r2SCAN+rVV10 predicts that a surface O atom (bonded to 2 Sn; accepting an H bond from N, accepting an H bond from O; 0.7 Å below the adsorbate-free surface's top heavy atom) beside the adsorbed product of the step (O)2Sn(NMe2)2* + H2O → (O)2Sn(NMe2)(OH)* + HNMe2 (earlier: Sn(NMe2)4 binds at O-H and loses NMe2 as HNMe2, then the grafted group loses NMe2 as HNMe2 to another O-H) on hydroxylated rutile SnO₂(110) with surface densities of 4.7 terminal and 4.7 bridging OH per nm² (θ = 0.78 nm⁻²) (remark: one NMe2 had taken a further hydrogen beforehand, which the equation doesn't show; the product may have lower forms) has a shortest bond length O-Sn of 2.01 Å, a longest bond length O-Sn of 2.05 Å, a hydrogen-bond length from H to its acceptor (accepted from O) of 1.76 Å and a hydrogen-bond length from H to its acceptor (accepted from N) of 1.73 Å.
B3LYP-D4/C-PCM gives TS2 of Si-N bond cleavage in the SiCN model cluster SiF₃-NHCH₃ under aqueous acid hydrolysis with H₃O⁺ (3 further explicit waters, etchant at 1 mol/L, associative path; at this point: H transfer) a Si-N distance (bond to the leaving group) of 1.929 Å and a magnitude of the imaginary frequency of 487 cm-1.
r2SCAN+rVV10 predicts that the band of the Hf-O stretch of OH bonded to two Hf (one mode per cell) at the reacting site after the step O-MoF5* + H2O → O-MoF4(OH)* + HF (earlier: MoF6 binds at O-H and loses F as HF) on hydroxylated (1̄11) face of monoclinic-phase HfO₂ with singly coordinated OH at 2.3 nm⁻² and bridging OH at 2.3 nm⁻² (1.3 nm² per periodic cell) (remark: not checked against measurements; other bonds also changed, which the equation doesn't show; the product may have lower forms; less sure, as it couples to atoms that were held) has an infrared intensity (per cell, field normal to the surface) of 0.1 km/mol.
r2SCAN with HSE06 band edges gives a substitutional K impurity at the Dy site in cubic dysprosium oxide (site 8a, first coordination shell 6 × O, average site–O distance 2.28 Å) (remark: a further charge may be stable) a highest stable charge of 0.00 e and a lowest stable charge of -2 e.
r2SCAN on r2SCAN+rVV10 geometries gives a Co atom (in C5H5Co; bonded to 5 C, and to 3 Cu of the surface) of the adsorbed product of the step Co(C5H5)(CO)* → Co(C5H5)* + CO* (earlier: CoCp(CO)2 dissociates at its bond to CO) on bare Cu(111) slab (θ = 1.14 nm⁻²) (remark: may be in another magnetic state; the product may have lower forms) a Bader charge of Co (ground state) of 0.36 e, a Bader charge of Co (with the core hole, counting its charge) of 0.24 e and an adsorbate's gain of Bader electrons with the core hole (which overstates the charge transfer) of 1.10.
harmonic transition-state theory on optB88-vdW//rev-vdW-DF2 predicts that the elementary step AlH(CH₃)F* → AlHF* + CH₃* on RuAl(110) with mixed Al/Ru termination (remark: the same calculation in rev-vdW-DF2 missed its lab check on barriers; only an estimate, as no saddle converged) has a log10 of the forward rate constant in s⁻¹ (200 °C) of 10.3, a log10 of the forward rate constant in s⁻¹ (300 °C) of 10.6, a log10 of the forward rate constant in s⁻¹ (400 °C) of 10.9, a log10 of the backward rate constant in s⁻¹ (300 °C, per site at unit coverages) of 10.3 and a log10 of the reaction probability per collision from the gas (300 °C) of 0.0.
rev-vdW-DF2 predicts that cyclo[CCCHCHCHCH] adsorbed on Pt(111) has a net Bader charge on the adsorbate of -0.06 e, a work function change on adsorption (one adsorbate per 1.29 nm²) of -0.80 eV and a highest harmonic wavenumber of the adsorbate of 3101 cm-1.
B3LYP-D4/C-PCM gives TS3 for H2O-mediated Si-O bond rupture in SiF₃-OSi(OH)₃, a cluster representing SiO₂, in aqueous solution (1 further explicit water, in pure water, associative path; at this point: H transfer) (remark: the vibrations don't confirm a saddle) a Si-O distance (bond to the leaving group) of 1.794 Å.
HSE06 on r2SCAN geometries gives an O atom (bonded to 2 In and 1 Ga; 3.12 Å from the defect) at interstitial H (charge -1; as H on metal; nearest metals In at 1.9 Å, In at 2.3 Å, Ga at 3.0 Å, Ga at 3.1 Å and In at 3.2 Å) in a-In-Ga-O (cation ratio In:Ga = 2:1) (remark: such values missed their lab check; a learned potential made the glass; usually not the lowest form at this charge) a quadrupole coupling C_Q of ¹⁷O of 5.17 MHz.
DFT-r2SCAN predicts that an In atom (with a share of the trapped electrons; neighbours O at 2.16, 2.21 and 2.33 Å; H at 1.91 Å; nearest metal Ga at 2.55 Å; 1.74 Å from the defect) at an O vacancy holding one H (charge -1; as H on metal; the missing O was bonded to 2 In, 1 Ga and 1 Zn; nearest metals In at 1.7 Å, Zn at 2.2 Å, Ga at 2.3 Å, In at 3.1 Å and Ga at 3.4 Å) in amorphous InGaZnO_x (In/Ga/Zn molar ratio 2/3/1) (remark: a learned potential made the glass; it may ionize in a larger cell; metals trap two of the electrons, and in HSE06 such forms are almost never as stable as charge +1) has a gain of s electrons in the atom's sphere (relative to the same atom without the defect) of 0.14.
harmonic transition-state theory on RPBE//rev-vdW-DF2 gives SiH₃CH₃* → SiH₂CH₃* + H* over Si-terminated NiSi₂(111) in the presence of 5.2 CH₂CHCH₂ per nm² (slab cell with a surface area of 1.15 nm²) (remark: the surface itself rearranges; the layer has a lower arrangement that the search missed; the search may have missed a lower arrangement of the layer) a log10 of the backward rate constant in s⁻¹ (300 °C, per site at unit coverages) of -1.1.
rev-vdW-DF2 predicts that SiBr₃Cl* → SiBr₂Cl* + Br* on the Sc/Si-terminated ScSi(010) surface (lattice constants c < a < b) (remark: not checked against measurements) has a reaction energy (each species adsorbed separately) of -1.34 eV.